Computed values

DFT (PBEsol) gives Mn4PdCo3 (Im-3m) (constrained to the Co3NiMn4 lattice) (remark: without LO-TO splitting) an ω_max(Γ) of 363 cm⁻¹.
DFT (PBEsol) gives GaInPSb (P3m1) (+6.75% shear, axes [0001] and [1-100]) (remark: without LO-TO splitting) an ω_max(Γ) of 326 cm⁻¹.
r2SCAN meta-GGA gives Li5PSe (P4/mmm) (remark: without LO-TO splitting) an ω_max(Γ) of 464 cm⁻¹.
DFT (PBEsol) gives ordered AlSb0.75As0.25 (R-3m) (remark: without LO-TO splitting) an ω_max(Γ) of 278 cm⁻¹.